Simulation summary

* IrCl adsorbed on Ir(111): rev-vdW-DF2 shortest iridium-iridium bond from adsorbate to surface 2.46 Å, intra-adsorbate Ir–Cl bond length 2.20 Å